First-principles data

With DFT-r2SCAN, we obtain for an O atom (bonded to 1 Ga and 3 Zn; 3.32 Å from the defect) at interstitial H (charge -1; as H on metal; nearest metals Zn at 1.6 Å, Zn at 1.7 Å, Zn at 2.7 Å, Zn at 2.9 Å and Zn at 3.0 Å) in amorphous gallium-zinc oxide (1:5 Ga:Zn) (remark: such values missed their lab check; a learned potential made the glass; usually not the lowest form at this charge; includes a lasting rearrangement of the glass) a ¹⁷O C_Q of -2.77 MHz and a quadrupole asymmetry parameter η of 0.41.

With DFT-r2SCAN, we obtain for an O atom (bonded to 1 In and 2 Zn; 3.02 Å from the defect) at interstitial H (charge -1; as H on metal; nearest metals In at 1.8 Å, In at 2.1 Å, In at 2.4 Å, Zn at 3.0 Å and Zn at 3.1 Å) in amorphous In-Zn oxide (In:Zn = 2:1) (remark: such values missed their lab check; a learned potential made the glass; usually not the lowest form at this charge) a ¹⁷O C_Q of 5.45 MHz and a quadrupole asymmetry parameter η of 0.31.

With HSE06 on r²SCAN geometries, we obtain for an O atom (bonded to 1 Ga and 2 Zn; 3.15 Å from the defect) at an O vacancy (charge +2; the missing O was bonded to 2 Ga and 1 Zn; nearest metals Zn at 2.6 Å, Zn at 3.0 Å, Ga at 3.1 Å, Ga at 3.2 Å and Ga at 3.6 Å) in amorphous gallium-zinc oxide (2:1 Ga:Zn) (remark: such values missed their lab check; a learned potential made the glass) a ¹⁷O C_Q of 6.02 MHz.

Calculations on an O atom (bonded to 2 In, 1 Ga and 1 Zn; 3.25 Å from the defect) at interstitial H (charge -1; as a hydroxyl; nearest metals Zn at 2.6 Å, In at 2.8 Å, Ga at 2.8 Å, In at 2.8 Å and Zn at 2.9 Å) in amorphous In-Ga-Zn-O (In:Ga:Zn = 3:1:2) with HSE06 on r²SCAN geometries (remark: such values missed their lab check; a learned potential made the glass; it may ionize in a larger cell; metals trap two of the electrons, and in HSE06 such forms are almost never as stable as charge +1) yield a ¹⁷O C_Q of 1.09 MHz.

With DFT-r2SCAN, we obtain for an O atom (bonded to 3 In and 1 Zn; 3.99 Å from the defect) at interstitial H (charge -1; as H on metal; nearest metals In at 1.9 Å, In at 1.9 Å, In at 3.2 Å, In at 3.2 Å and In at 3.5 Å) in amorphous In-Zn oxide (In:Zn = 5:1) (remark: such values missed their lab check; a learned potential made the glass; usually not the lowest form at this charge; includes a lasting rearrangement of the glass; the sign means little, as η is near 1) a ¹⁷O C_Q of 0.99 MHz and a quadrupole asymmetry parameter η of 0.94.

Calculations on an O atom (bonded to 2 In and 1 Zn; 3.01 Å from the defect) at an O vacancy (charge 0; the missing O was bonded to 3 In; nearest metals In at 1.9 Å, In at 1.9 Å, In at 2.5 Å, In at 3.0 Å and Ga at 3.4 Å) in amorphous In-Ga-Zn-O (In:Ga:Zn = 3:2:1) with HSE06 on r²SCAN geometries (remark: such values missed their lab check; a learned potential made the glass) yield a ¹⁷O C_Q of 4.65 MHz.

With r²SCAN with semicore states, we obtain for an O atom (bonded to 3 In and 1 Zn at 1.97 to 2.34 Å) in amorphous In-Ga-Zn oxide (In:Ga:Zn = 3:1:1) (defect-free, quenched sample 6) (remark: such values missed their lab check; a learned potential made the glass) a ¹⁷O C_Q of -1.39 MHz.

With DFT-r2SCAN, we obtain for an O atom (bonded to 1 In, 1 Ga and 1 Zn; 3.98 Å from the defect) at interstitial H (charge +1; as a hydroxyl; nearest metals Zn at 2.3 Å, Ga at 2.6 Å, In at 2.6 Å, In at 2.7 Å and Ga at 2.9 Å) in amorphous In-Ga-Zn-O (In:Ga:Zn = 2:3:1) (remark: such values missed their lab check; a learned potential made the glass) a ¹⁷O C_Q of 6.18 MHz and a quadrupole asymmetry parameter η of 0.58.

With LAK on r²SCAN geometries, we obtain for an O atom (bonded to 3 Ga; 3.78 Å from the defect) at an O vacancy holding two H (charge 0; as two H on metals; the missing O was bonded to 3 Ga and 1 Zn; nearest metals Ga at 1.7 Å, Ga at 2.0 Å, Ga at 2.4 Å, Zn at 2.7 Å and Ga at 3.5 Å) in amorphous In-Ga-Zn-O (In:Ga:Zn = 1:4:1) (remark: such values missed their lab check; a learned potential made the glass) a ¹⁷O C_Q of 5.77 MHz.

Calculations on an O atom (bonded to 1 In and 2 Ga at 1.82 to 2.23 Å) in amorphous indium-gallium oxide (1:5 In:Ga) (defect-free quenched configuration #3) with LAK on r²SCAN geometries (remark: such values missed their lab check; a learned potential made the glass) yield a ¹⁷O C_Q of -3.46 MHz.

Calculations on an O atom (neighbours Ga at 1.88 Å (which has 4 O), Ga at 1.88 Å (4 O), Ga at 1.89 Å (4 O); 2.84 Å from the defect) at an O vacancy holding one H (charge +1; as H on metal; the missing O was bonded to 1 Ga and 3 Zn; nearest metals Zn at 2.0 Å, Zn at 2.0 Å, Ga at 2.1 Å, Zn at 2.1 Å and Ga at 3.2 Å) in amorphous gallium-zinc oxide (1:1 Ga:Zn) with LAK on r²SCAN geometries (remark: such values missed their lab check; a learned potential made the glass) yield a ¹⁷O C_Q of 5.36 MHz and a quadrupole asymmetry parameter η of 0.41.

Calculations on an O atom (bonded to 1 Ga and 3 Zn; 3.96 Å from the defect) at interstitial H (charge -1; as H on metal; nearest metals Zn at 1.6 Å, Zn at 1.9 Å, Ga at 2.5 Å, Zn at 2.6 Å and Ga at 3.0 Å) in amorphous In-Ga-Zn-O (In:Ga:Zn = 1:1:2) with HSE06 on r²SCAN geometries (remark: such values missed their lab check; a learned potential made the glass; usually not the lowest form at this charge) yield a ¹⁷O C_Q of 2.21 MHz.

With HSE06 on r²SCAN geometries, we obtain for an O atom (bonded to 2 In and 2 Zn; to 1 In and 2 Zn without the defect; 3.49 Å from the defect) at an O vacancy with one H 3.0 Å away (charge -1; as H on metal; the missing O was bonded to 1 Ga and 2 Zn; the metals nearest to the vacant site are Ga at 1.6 Å, Zn at 1.7 Å, Zn at 2.0 Å, Zn at 3.0 Å and Zn at 3.2 Å) in amorphous In-Ga-Zn-O (In:Ga:Zn = 5:1:3) (remark: such values missed their lab check; a learned potential made the glass; it may ionize in a larger cell; metals trap two of the electrons, and in HSE06 such forms are almost never as stable as charge +1) a ¹⁷O C_Q of -2.88 MHz.

Calculations on an O atom (neighbours Ga at 1.82 Å (which has 4 O), Ga at 1.83 Å (4 O), Ga at 2.18 Å (5 O); 2.43 Å from the defect) at an O vacancy (charge +2; the missing O was bonded to 3 Ga; nearest metals Ga at 1.9 Å, Ga at 2.1 Å, Ga at 2.4 Å, Ga at 3.5 Å and Ga at 3.5 Å) in non-crystalline Ga2O3 with HSE06 on r²SCAN geometries (remark: such values missed their lab check; a learned potential made the glass) yield a ¹⁷O C_Q of 6.96 MHz and a quadrupole asymmetry parameter η of 0.06.

With r²SCAN with semicore states, we obtain for an O atom (bonded to 1 In and 3 Zn at 1.95 to 2.05 Å) in amorphous indium-zinc oxide (1:5 In:Zn) (defect-free quenched configuration #6) (remark: such values missed their lab check; a learned potential made the glass) a ¹⁷O C_Q of -3.49 MHz.

Calculations on an O atom (bonded to 1 Ga and 3 Zn; 3.75 Å from the defect) at an O vacancy holding one H (charge -1; as H on metal; the missing O was bonded to 1 Ga and 3 Zn; nearest metals Ga at 1.7 Å, Zn at 1.9 Å, Zn at 2.1 Å, Zn at 2.3 Å and Ga at 3.5 Å) in amorphous gallium-zinc oxide (1:2 Ga:Zn) with HSE06 on r²SCAN geometries (remark: such values missed their lab check; a learned potential made the glass; metals trap two of the electrons, and in HSE06 such forms are almost never as stable as charge +1) yield a ¹⁷O C_Q of -2.06 MHz.